Calculated properties

At the r2SCAN on HSE06 geometries level, N substituting for O in α-Al₂O₃ in R3̄c (charge +2, spin 1/2, about C1 symmetry, nucleus: Al with 5 O at 1.83 to 1.96 Å and 1 N at 2.11 Å, 2.11 Å from the atom with the most spin) (remark: the isotropic part lacks core polarization) shows an a_iso(²⁷Al) of -16.1 MHz and a b(²⁷Al) = (A_∥ − A_iso)/2 of 2.13 MHz.
According to DD-PBE0 on HSE06 geometries, As on Al's site in wurtzite AlN in P63mc (charge +1, spin 1/2, about Cs symmetry, nucleus: Al with 4 N at 1.88 to 1.90 Å, 4.68 Å from the atom with the most spin, mean of 2 alike) (remark: this charge is never the stable one; rough, as it's sensitive to the k-mesh; the isotropic part lacks core polarization) has an a_iso(²⁷Al) of 7.75 MHz and a b(²⁷Al) = (A_∥ − A_iso)/2 of 0.33 MHz.